Simulation summary

- second intermediate in the aqueous cleavage of the Si-N bond of Si(NH2)2-NH in the ring Si(NH2)2NH(SiH2NH)2 (a cluster model of silicon nitride) by acid hydrolysis with H3O⁺, 3 further explicit waters, etchant at 1 mol/L, associative path; at this point: adduct: B3LYP-D4/C-PCM Si-N bond distance (bond to the leaving group) 1.760 angstrom, Si–O distance to the incoming group 1.685 angstrom, entering group–reaction centre–leaving group bond angle 120 degrees
- loss of one H atom from adsorbed C2H5 to the surface, forming C2H4* and H*, on Si-terminated TiSi2 (C54) (111): r2SCAN+rVV10//rev-vdW-DF2 (remark: not checked against measurements) ΔE_rxn (species adsorbed separately) 0.37 eV
- substitutional Ir on the Cu site in amorphous Cu50Zr50, mean over sites: r2SCAN (remark: not checked against measurements; a learned potential made the glass; sites were chosen for an easy hop of the host's atom) binding energy with an adjacent copper vacancy, positive when binding is favorable 0.20 eV, migration barrier into a neighboring Cu vacancy 1.11 eV
- ZrHfO4 (Pc, No. 7), H_i–V_Zr center, polar orthorhombic phase, Hf and Zr in alternate (001) planes, charge -3, C1 symmetry, local vibrational mode: the 2nd highest of 2, a bend or wag of H across its bond to O: r2SCAN Δω_harm (¹⁶O → ¹⁸O at an O site 0.97 Å from the defect H) -5.4 cm⁻¹
- Ir (Fm-3m, No. 225), Br–vacancy complex, Br next to 12 Ir, including the vacancy's formation, Br taken from Br2 gas: PBEsol on rescaled r2SCAN geometries (remark: not checked against measurements) solution energy E_sol excluding zero-point energy 4.27 eV, ZPE-corrected solution energy (ZPE from r2SCAN) 4.27 eV
- α-quartz SiO2(0001) with 9.7 geminal silanols per nm², etch step (*O)2SiF2 + CF4(g) → (*O)SiF3 + *OCF3 (CF4 breaking the Si-O back bond), 1.44 nm² cell: HSE06-D3(BJ)//r2SCAN+rVV10 computed HOMO–LUMO gap of the thin slab before the step, including surface states 7.41 eV, position of the slab's highest filled level prior to reaction, with the vacuum level set to zero -9.11 eV, vacuum-referenced lowest unoccupied eigenvalue of the slab prior to the step -1.70 eV, computed gap between the highest occupied and lowest unoccupied levels of the thin slab at the TS, including surface states 3.34 eV, computed E_g of the thin slab with adsorbed products, surface states included 7.39 eV
- aqueous conversion of [Ce(C4H4O6)(H2O)6]²⁺ (square antiprismatic, singlet, ligand bound by 1 alcohol O and 1 carboxyl O, protonated at alcohol O and carboxyl O) to [Ce(C4H4O6)(H2O)7]²⁺ (tricapped trigonal prismatic, singlet, ligand bound by 1 alcohol O and 1 carboxyl O, protonated at alcohol O and carboxyl O), balanced by liquid water; ligand, in any protonation state: L-tartrate: ωB97M-V/SMD//B3LYP-D4 with no outer waters (remark: not checked against measurements) ΔG° at 25 °C 9.4 kJ/mol
- amorphous InGaZnO4, O atom (bonded to 2 In and 2 Zn; 3.27 Å from the defect) at an O vacancy (charge +2; the missing O was bonded to 2 In, 1 Ga and 1 Zn; nearest metals Ga at 2.1 Å, In at 2.4 Å, Zn at 2.6 Å, In at 2.8 Å and Zn at 3.2 Å): r2SCAN (remark: such values missed their lab check; a learned potential made the glass; includes a lasting rearrangement of the glass) C_Q(¹⁷O) 2.13 MHz, quadrupolar asymmetry 0.73